DFT results

PdHfGe [F-43m] was studied in PBE0, where its calculated energy band gap equals 1.44 eV.
MoBr6 [R-3] was studied in HSE06, where its calculated energy band gap equals 0.79 eV.